formula  case  theory  remark  result
two-step thermal ALD of TiSi2 (TiI4 → SiH4) on the Si-terminated (021) face of C49-TiSi2 (axis convention a < c < b)  doses: 10 Pa for 2 s then 100 Pa for 10 s, with 5 s purges  a mean-field microkinetic model on rev-vdW-DF2 (worse than guessing on published processes)  this model missed its lab check; some by-products' volatility is assumed  lower limit of the ALD temperature window (scanned from 50 to 400 °C) 225 °C; highest temperature of the ALD window, scanned from 50 to 400 °C 400 °C
thermal ALD of Ru on Ru(0001) from Ru(CH2CHCHCH2)(PhEt), then O2, then NH3  doses: 10 Pa for 2 s then 100 Pa for 10 s then 100 Pa for 10 s, with 5 s purges, PhEt: ethylbenzene  a mean-field microkinetic model on r²SCAN+rVV10//rev-vdW-DF2 (worse than guessing on published processes)  this model missed its lab check; the precursor already loosens a ligand as it lands; the model has no sink for the precursor's carbon, so any that stays limits growth  lower limit of the ALD temperature window (scanned from 50 to 400 °C) 350 °C
thermal ALD of Mo on Mo(110) using Mo(acac)3 and HCOOH  doses: 10 Pa for 2 s then 100 Pa for 10 s, with 5 s purges, acac: acetylacetonate  a mean-field microkinetic model on RPBE//rev-vdW-DF2 (worse than guessing on published processes)  this model missed its lab check; the precursor already loosens a ligand as it lands; the model has no sink for the precursor's carbon, so any that stays limits growth; saturation is unsure, as dense layers rebuild the surface  lower limit of the ALD temperature window (scanned from 50 to 400 °C) 375 °C
Rh(EtCp)(chd)/purge/N$_{2}$O/purge sequence for thermal Rh ALD on Rh(111)  doses: 10 Pa for 2 s then 100 Pa for 10 s, with 5 s purges, chd: 1,3-cyclohexadiene  a mean-field microkinetic model on optB88-vdW//rev-vdW-DF2 (worse than guessing on published processes)  this model missed its lab check; the model has no sink for the precursor's carbon, so any that stays limits growth  lower limit of the ALD temperature window (scanned from 50 to 400 °C) 250 °C
thermal atomic layer deposition of iridium from Ir(cod)Cp and H$_{2}$ on the Ir(211) surface  doses: 10 Pa for 2 s then 100 Pa for 10 s, with 5 s purges, cod: 1,5-cyclooctadiene  a mean-field microkinetic model on rev-vdW-DF2 (worse than guessing on published processes)  this model missed its lab check; every site acts as a step edge in the model; the model has no sink for the precursor's carbon, so any that stays limits growth; rests on which adsorbates are assumed to crowd each other; the precursor may go on decomposing, so the real window may end far lower; the film may be impure  lower limit of the ALD temperature window (scanned from 50 to 400 °C) 250 °C
thermal ALD of CoAl on Al/Co-terminated CoAl(110) from Co(iPr-amd)2, then Al(CH3)2Cl, then H2  doses: 10 Pa for 2 s then 100 Pa for 10 s then 100 Pa for 10 s, with 5 s purges, iPr-amd: N,N'-diisopropylacetamidinate  a mean-field microkinetic model on r²SCAN+rVV10//rev-vdW-DF2 (worse than guessing on published processes)  this model missed its lab check; the precursor already loosens a ligand as it lands; the model has no sink for the precursor's carbon, so any that stays limits growth; the precursor may be bound too weakly, as this method favours another spin; the slab's lower magnetic state isn't used  lower limit of the ALD temperature window (scanned from 50 to 400 °C) 400 °C
thermal ALD cycle TaF$_{5}$ → purge → SiH$_{3}$Cl → purge for TaSi$_{2}$ on the Si-terminated (10-12) surface of TaSi$_{2}$  doses: 10 Pa for 2 s then 100 Pa for 10 s, with 5 s purges  a mean-field microkinetic model on rev-vdW-DF2 (worse than guessing on published processes)  this model missed its lab check; some by-products' volatility is assumed; saturation is unsure, as dense layers rebuild the surface; rests on which adsorbates are assumed to crowd each other; a dose's limit may be the assumed depth at some temperatures  lower limit of the ALD temperature window (scanned from 50 to 400 °C) 150 °C; highest temperature of the ALD window, scanned from 50 to 400 °C 400 °C
thermal-mode ALD of RhAl, step 1 RhF$_{6}$, step 2 Al(CH$_{3}$)$_{2}$Cl, step 3 H$_{2}$, on the RhAl(110) growth surface with both Al and Rh in the terminating layer  doses: 10 Pa for 2 s then 100 Pa for 10 s then 100 Pa for 10 s, with 5 s purges  a mean-field microkinetic model on RPBE//rev-vdW-DF2 (worse than guessing on published processes)  this model missed its lab check; saturation is unsure, as dense layers rebuild the surface; a dose's limit may be the assumed depth at some temperatures  lower limit of the ALD temperature window (scanned from 50 to 400 °C) 275 °C; highest temperature of the ALD window, scanned from 50 to 400 °C 400 °C